First-principles data

formula, system, theory, remark, result
a-InGaZnO4 (6.9 OH/nm²), "band of the O-H stretch of hydrogen-bonded OH bonded to Ga and In (the lower in wavenumber of 2 such; one mode per cell) at the reacting site after the step O-H* + O-WF5* → (O)2WF4* + HF (earlier: WF6 binds at O-H and loses F as HF), in-plane cell area of 1.2 nm²", rev-vdW-DF2, "such values missed their lab check in r2SCAN+rVV10; one small patch, and a learned potential made the glass; the product may have lower forms", harmonic wavenumber 3026 1/cm
the gas-phase oxidative addition RuCl2(CO)2 + SiH2Cl2 → Ru(SiH2Cl)Cl3(CO)2, -, PBE0-D3(BJ)//ωB97X-D3(BJ) (ωB97X-V for some structures), the same calculation in ωB97M-V missed its lab check on activation energies; the saddle lies below the product; a lower saddle may exist, H(TS) − H(separated reactants) at 298 K on the triplet (S = 1) surface 145.2 kJ/mol